Simulation summary

Calculations on Sc2Nb2AlGa3Sb4 (space group Cm, No. 8) with MACE-MPA-0 (machine-learned potential) yield a V/N of 20.0 Å³/atom.

With PBEsol, we obtain for WCr2P3 (11-20) (space group P-6m2, No. 187) (slab thickness = 9.3 Å) (remark: doubtful) an electron work function of 4.77 eV.